[PET-OMat-S (machine-learned potential)] HfSnTeSSe₂ in P1, No. 1: mixing energy relative to HfSnS₂Se₂ and HfSnTe₂Se₂ in the C2 structure = 3.124 meV atom⁻¹